{"formula": "orthorhombic ScSr3P3", "sg": "Pnma", "case": "at 300 K", "xc": "r2SCAN+rVV10", "frequency below which heat is carried (50%) [cm-1]": 48, "frequency below which heat is carried (90%) [cm-1]": 135}
{"formula": "orthorhombic IrPTe", "sg": "Pbca", "case": "at 600 K", "xc": "DFT-r2SCAN", "frequency below which heat is carried (50%) [cm-1]": 80, "frequency below which heat is carried (90%) [cm-1]": 124}
{"formula": "tetragonal ZnCdMg6O8", "sg": "P4/mmm", "case": "at 300 K", "xc": "DFT-r2SCAN", "frequency below which heat is carried (50%) [cm-1]": 69, "frequency below which heat is carried (90%) [cm-1]": 289}
{"formula": "orthorhombic HfCuTlSe3", "sg": "Cmcm", "case": "at 300 K", "xc": "DFT-r2SCAN", "frequency below which heat is carried (50%) [cm-1]": 55, "frequency below which heat is carried (90%) [cm-1]": 128}
{"formula": "rhombohedral Al2S3", "sg": "R-3c", "case": "at 600 K", "xc": "DFT-r2SCAN", "frequency below which heat is carried (50%) [cm-1]": 116, "frequency below which heat is carried (90%) [cm-1]": 277}
{"formula": "monoclinic TaCuO3", "sg": "C2/m", "case": "at 300 K", "xc": "DFT-r2SCAN", "frequency below which heat is carried (50%) [cm-1]": 33, "frequency below which heat is carried (90%) [cm-1]": 160}
{"formula": "Ca3TeS2", "sg": "P-3m1", "case": "at 600 K", "xc": "r2SCAN+rVV10", "frequency below which heat is carried (50%) [cm-1]": 70, "frequency below which heat is carried (90%) [cm-1]": 173}
{"formula": "TaPd2", "sg": "Immm", "case": "at 300 K", "xc": "DFT-r2SCAN", "frequency below which heat is carried (50%) [cm-1]": 90, "frequency below which heat is carried (90%) [cm-1]": 148}